## polar Pca2₁ phase of Hf0.5Zr0.5O2 with 3.12 cat.% Mg and compensating vacancies on 1.56% of O sites, (001) film at 0% biaxial strain, one quasi-random Zr16Hf15MgO63 cell, uniform polarization reversal through the tetragonal structure
r2SCAN+rVV10 results
mean anion displacement relative to the cations: 0.538 Å
Z* of an anion averaged over its travel: -1.96 e

## polar orthorhombic (Pca21) Hf0.5Zr0.5O2 with Cd on 6.25% of the cation sites and compensating vacancies on 3.12% of the O sites, stress-free, one quasi-random Hf15Zr15Cd2O62 cell, uniform polarization reversal with oxygen crossing the cation planes, through Pbcm
r2SCAN+rVV10 results
mean anion displacement relative to the cations: 0.685 Å
Z* of an anion averaged over its travel: -2.00 e

## polar Pca2₁ phase of ZrO2 with 6.25 cat.% Ni and compensating vacancies on 3.12% of O sites, stress-free, one quasi-random Zr30Ni2O62 cell, uniform polarization reversal through the tetragonal structure
r2SCAN+rVV10 results
mean anion displacement relative to the cations: 0.484 Å
Z* of an anion averaged over its travel: -1.99 e

## wurtzite-type Al0.75Sc0.25N with lanthanum substituted on 8.33% of the cation sites, (0001) film at -1% biaxial strain, one quasi-random Al32Sc12La4N48 cell, uniform polarization reversal through the layered hexagonal structure
r2SCAN+rVV10 results
mean anion displacement relative to the cations: 1.163 Å
Z* of an anion averaged over its travel: -2.95 e

## ZrO2 in the polar orthorhombic Pca2_1 structure with Mo replacing 6.25% of the cations and 3.12% of the cation sites left empty for charge compensation, stress-free, one quasi-random Zr29Mo2O64 cell, uniform polarization reversal with oxygen crossing the cation planes, through Pbcm
r2SCAN+rVV10 results
mean anion displacement relative to the cations: 0.697 Å
Z* of an anion averaged over its travel: -2.04 e

## polar Pca2₁ phase of Hf0.5Zr0.5O2 with 6.25 cat.% Y and compensating vacancies on 1.56% of O sites, (001) film at -1% biaxial strain, one quasi-random Hf15Zr15Y2O63 cell, uniform polarization reversal with the polar and spacer layers swapping roles
r2SCAN+rVV10 results
mean anion displacement relative to the cations: 0.545 Å
Z* of an anion averaged over its travel: -2.00 e

## polar orthorhombic (Pca21) ZrO2 with Ti on 6.25% of the cation sites, stress-free, one quasi-random Zr30Ti2O64 cell, uniform polarization reversal through the tetragonal structure
r2SCAN+rVV10 results
mean anion displacement relative to the cations: 0.562 Å
Z* of an anion averaged over its travel: -1.97 e

## noncentrosymmetric orthorhombic Pca2₁ polymorph of Hf0.5Zr0.5O2, (111) film at -1% biaxial strain, one quasi-random Hf16Zr16O64 cell, uniform polarization reversal with the polar and spacer layers swapping roles
r2SCAN+rVV10 results
mean anion displacement relative to the cations: 0.587 Å
Z* of an anion averaged over its travel: -1.96 e

## polar Pca2₁ phase of ZrO2 with 3.12 cat.% Mg and compensating vacancies on 1.56% of O sites, (001) film at 0% biaxial strain, one quasi-random Zr31MgO63 cell, uniform polarization reversal with the polar and spacer layers swapping roles
r2SCAN+rVV10 results
mean anion displacement relative to the cations: 0.542 Å
Z* of an anion averaged over its travel: -1.97 e

## magnesium- and hafnium-codoped wurtzite GaN, with 25% and 25% of cation sites occupied, respectively, stress-free, one quasi-random Ga24Mg12Hf12N48 cell, uniform polarization reversal through the layered hexagonal structure
r2SCAN+rVV10 results
mean anion displacement relative to the cations: 1.134 Å
Z* of an anion averaged over its travel: -3.01 e

## polar Pca2₁ phase of ZrO2 with 3.12 cat.% Sr and compensating vacancies on 1.56% of O sites, (111) film at +1% biaxial strain, one quasi-random Zr31SrO63 cell, uniform polarization reversal with the polar and spacer layers swapping roles
r2SCAN+rVV10 results
mean anion displacement relative to the cations: 0.521 Å
Z* of an anion averaged over its travel: -1.97 e

## Sn-doped polar orthorhombic (Pca2_1) HfO2 with Sn on 3.12% of the cation sites and uncompensated vacancies on 3.12% of the O sites, stress-free, one quasi-random Hf31SnO62 cell, uniform polarization reversal with oxygen crossing the cation planes, through Pbcm
r2SCAN+rVV10 results
mean anion displacement relative to the cations: 0.689 Å
Z* of an anion averaged over its travel: -2.15 e

## polar Pca2₁ phase of Hf0.5Zr0.5O2 with 12.5 cat.% In and compensating vacancies on 3.12% of O sites, stress-free, one quasi-random Hf14Zr14In4O62 cell, uniform polarization reversal with the polar and spacer layers swapping roles
r2SCAN+rVV10 results
mean anion displacement relative to the cations: 0.469 Å
Z* of an anion averaged over its travel: -1.96 e

## noncentrosymmetric orthorhombic Pca2₁ polymorph of HfO2, (101) film at -1% biaxial strain, uniform polarization reversal through the tetragonal structure
r2SCAN+rVV10 results
mean anion displacement relative to the cations: 0.586 Å
Z* of an anion averaged over its travel: -1.95 e

## Ga,Nb-codoped polar orthorhombic ZrO2 (Pca2₁) with 3.12% Ga and 3.12% Nb on the cation sites, stress-free, one quasi-random Zr30GaNbO64 cell, uniform polarization reversal with oxygen crossing the cation planes, through Pbcm
r2SCAN+rVV10 results
mean anion displacement relative to the cations: 0.722 Å
Z* of an anion averaged over its travel: -2.02 e

## polar Pca2₁ phase of ZrO2 with 6.25 cat.% Sc and compensating vacancies on 1.56% of O sites, (111) film at +1% biaxial strain, one quasi-random Zr30Sc2O63 cell, uniform polarization reversal through the tetragonal structure
r2SCAN+rVV10 results
mean anion displacement relative to the cations: 0.520 Å
Z* of an anion averaged over its travel: -1.97 e